V_O with added N near the a-SiO2/a-InGaZnO4 interface, 3.3 Å from interface 1 on the amorphous InGaZnO4 side / HISS (remark: one site in one model; shallow levels aren't counted; the passivant doesn't stay bonded at the defect; includes a wider rearrangement of the stack; its depth differs with its charge) / stable charge state at the VBM of amorphous InGaZnO4: 4 e / stable charge q with the Fermi energy at the amorphous InGaZnO4 conduction-band edge: -1 e